First-principles data

Crystal & Space group & Case & Method & Remark & Result \\
\hline
Zr10Ga6N & P-31m & neutral Zr vacancy (site 3 of 3), 34-atom cell, from the pure elements & HSE06 hybrid DFT & doubtful: it includes the strain energy of another functional's geometry & E$_{f}$ 3.96 eV \\
Ta$_{14}$AuS$_{2}$ & R-3 & - & r2SCAN meta-GGA & - & density of electronic states g(E) within roughly 0.4 eV on either side of the Fermi level 0.629 states/eV per atom \\
CaCuPtO4 & Imma & neutral Pt vacancy, 28-atom cell & TPSS & doubtful: the moment doesn't fit the electron count, so bands are partly filled on this k-mesh & total spin moment per cell 1.116 μB; max. atomic spin moment m$_{s}$ 0.122 μB \\
Hf$_{2}$Zr$_{2}$VN$_{5}$ (110) & C2/m & 11.9 Å film & PBEsol+DMFT & - & largest lasting magnetic moment of any d shell in the paramagnetic regime 1.827 μB; largest instantaneous d-shell magnetic moment 2.366 μB \\
FrLi2As & - & (010) film, about 14 Å thick (on the ordered crystal's own axes), with Ag for the outermost Li & HSEsol & - & calculated band gap 0.99 eV \\
VAl$_{12}$ & Im-3 & substitutional Hg impurity at the Al site, 1 in 24 & DFT-LDA & doubtful: it includes the strain energy of another functional's geometry & ΔE$_{sub}$ 0.45 eV \\
L12 USn$_{3}$ (111) & - & 5.2 Å film & HLE17 & not the ground state; doubtful & density of electronic states g(E) within roughly 0.2 eV on either side of the Fermi level 1.043 states/eV per atom; max. atomic spin moment m$_{s}$ 3.306 μB \\
In$_{3}$Te$_{4}$ & C2/m & - & OFR2 & - & density of electronic states g(E) within roughly 0.4 eV on either side of the Fermi level 0.214 states/eV per atom \\
ZrTiFe2 & P4/mmm & - & r2SCAN-L & - & density of electronic states g(E) within roughly 0.2 eV on either side of the Fermi level 0.317 states/eV per atom; mean Fermi velocity ⟨v$_{F}$⟩ 3.166 10⁵ m/s \\
Ta$_{5}$Au (100) & Cmmm & 3.4 Å film & DFT (PBEsol) & - & vacuum work function 3.95 eV \\
MnCoPtGa & F-43m & (110) surface, 4.2 Å film & HSE06 hybrid DFT & - & magnetization M 1.53 Bohr magnetons per atom \\
BaZnP2O7 & P-1 & Ga substituting for Zn, 1 in 4 & HSE06 hybrid DFT & - & calculated largest spacing between adjacent energy levels near the Fermi level 3.463 eV; calculated energy of the lowest unoccupied state relative to the highest occupied state 1.903 eV; total spin moment per cell 1 μB; max. atomic spin moment m$_{s}$ 0.258 μB \\
In$_{2}$Ga$_{2}$PSb$_{3}$ & P3m1 & neutral vacancy on the Ga sublattice (next to 1 P and 3 Sb), 32-atom cell, from the pure elements & DFT-LDA & doubtful: it includes the strain energy of another functional's geometry & E$_{f}$ 2.47 eV \\
rock salt strontium sulfide (110) & Fm-3m & 10.6 Å film & DFT (PBEsol) & - & specific surface energy 0.91 J/m2 \\
LaTi$_{2}$Ga$_{4}$ (100) & I4/mmm & 3.4 Å film & HSE06 hybrid DFT & - & calculated band gap 0.00 eV \\
Fe$_{5}$Sn (100) & C2/m & 14.3 Å film & HSE06 hybrid DFT & - & calculated band gap 0.00 eV \\
Co$_{5}$Pd$_{3}$ & I4/mmm & - & DFT-LDA & - & density of electronic states g(E) within roughly 0.4 eV on either side of the Fermi level 1.224 states/eV per atom; degree of spin polarisation around E$_{F}$ -64.13 %; max. atomic spin moment m$_{s}$ 1.755 μB \\
AgCuZnGeTe4 & I-4 & Cd substituting for Zn, 1 in 5 & AM05 & - & density of electronic states g(E) within roughly 0.4 eV on either side of the Fermi level 0.181 states/eV per atom \\
TiMoSeTe$_{3}$ & C2/m & two-dimensional crystal, 1 layer & TM & doubtful: it includes the strain energy of another functional's geometry & formation enthalpy -0.51 eV per atom \\
SrNiGe2 & Cmcm & - & PBEsol+DMFT & - & largest lasting magnetic moment of any d shell in the paramagnetic regime 0.045 μB; largest instantaneous d-shell magnetic moment 0.975 μB; effective mass enhancement 1.127 \\
SrScSb & P4/nmm & - & HSE06 hybrid DFT & - & density of electronic states g(E) within roughly 0.4 eV on either side of the Fermi level 0.600 states/eV per atom \\
Ti$_{4}$NbCo$_{5}$ (101) & P4/mmm & 11.4 Å film & DFT (PBEsol) & - & specific surface energy 2.67 J/m2 \\
In$_{6}$BiSb$_{2}$Se$_{3}$ & C2/m & - & HSE06 hybrid DFT & - & atomic volume 26.8 A^3/atom \\
Ta$_{2}$NbSi$_{3}$C$_{6}$ & P3m1 & neutral Nb-on-Si antisite (site 1 of 3), 36-atom cell & OFR2 & - & density of electronic states g(E) within roughly 0.4 eV on either side of the Fermi level 0.198 states/eV per atom \\
Ag$_{12}$Ga$_{3}$Sn & P4/mmm & substitutional Si impurity at the Ga site (site 2 of 2), 1 in 6 & r2SCAN+SOC & doubtful: it includes the strain energy of another functional's geometry & ΔE$_{sub}$ 0.87 eV \\
MgZrSb & - & (001) film, about 7 Å thick (on the ordered crystal's own axes), with Lu for the outermost Mg & r2SCAN meta-GGA & - & calculated band gap 0.00 eV \\
LaCu$_{2}$Sb$_{2}$ & Cmme & substitutional As impurity at the Sb site (5-fold site), 1 in 12 & HSE06 hybrid DFT & - & density of electronic states g(E) within roughly 0.4 eV on either side of the Fermi level 0.224 states/eV per atom \\
Ca$_{6}$SnSiNF & F-43m & - & r2SCAN+SOC & - & direction-averaged hole mass m$_{h}$ (harmonic mean) 0.090 m0 \\
Sr$_{2}$AuZn$_{3}$ & Fmmm & neutral vacancy on the Au sublattice, 36-atom cell & DFT (PBEsol) & - & density of electronic states g(E) within roughly 0.4 eV on either side of the Fermi level 0.620 states/eV per atom \\
Y$_{8}$CP$_{3}$S$_{4}$ & R-3m & substitutional La impurity at the Y site (next to 1 C, 2 P and 3 S), 1 in 16 & MACE-MPA-0 (machine-learned potential) & - & ΔE$_{sub}$ 0.22 eV \\
Cd6S2SeTe3 & P3m1 & neutral Se-on-Te antisite (site 2 of 3), 36-atom cell & DFT (PBEsol) & - & calculated energy of the lowest unoccupied state relative to the highest occupied state 0.037 eV \\
WGe2 & I4/mmm & Ru substituting for W, 1 in 9 & r2SCAN meta-GGA & - & a-axis lattice constant 3.318 Å; c-axis length 8.196 Å; mean dopant–neighbour distance over the 10 closest atoms 2.720 Å; lattice volume change on a per-atom basis -0.198 % \\